Simulation summary

## NaCsH2I4 (I422)
PET-MAD-S 1.6 (machine-learned potential) results
remark: without LO-TO splitting
top optical phonon: 834 cm⁻¹

## ZnCuTiMg (F-43m)
HISS results
remark: without LO-TO splitting
top optical phonon: 292 cm⁻¹

## InZrSc2 (P4/mmm)
r2SCAN meta-GGA results
remark: without LO-TO splitting
top optical phonon: 212 cm⁻¹

## CuPt5Ag2 (I4/mmm)
PET-OMAD-S (machine-learned potential) results
remark: without LO-TO splitting
top optical phonon: 219 cm⁻¹